Simulation summary

formula  space group  case  method  result
HfZrO4  P-4m2, No. 115  -2.25% (001) biaxial strain, out-of-plane dimension fixed  PET-MAD-S 1.6 (machine-learned potential)  strain energy per atom 22.69 meV atom⁻¹; average in-plane normal stress (+ tensile, − compressive) -15.11 GPa
Ti7CN6  R-3m  -1.2% uniaxial strain along [1-100]  PET-MAD-S 1.6 (machine-learned potential)  volume per atom 9.6 Å³/atom